When the (001) NiPt<sub>2</sub> surface in I4/mmm, no. 139 (22.0 Å slab) is calculated with PBEsol (remark: doubtful), the magnetocrystalline anisotropy (positive for an easy axis) is 0.016 meV/atom and the magnetocrystalline anisotropy per area of the film (positive for an easy axis) is 0.407 mJ/m².